DFT results

crystal; space group; functional; remark; ΔH_f [eV/atom]
Ba2SiS4; P2_1/m; MACE-MPA-0 (machine-learned potential); -; -1.6
Sn4BiTe5; I4/m; r2SCAN+SOC; doubtful: it includes the strain energy of another functional's geometry; -0.2
ordered Hf0.25Zr1.75O; Cm; r2SCAN; -; -2.0
Zr4FeAg; P4/mcc; r2SCAN; -; 0.0
Mg3AgCu2; P4/mmm; r2SCAN+SOC; doubtful: it includes the strain energy of another functional's geometry; -0.1
HfTi2Sb; Cmcm; MS1; doubtful: it includes the strain energy of another functional's geometry; -0.4
Ti2TaGe6; C222; WC; doubtful: it includes the strain energy of another functional's geometry; -0.5
AgBGeO4; I-4; r2SCAN; -; -1.7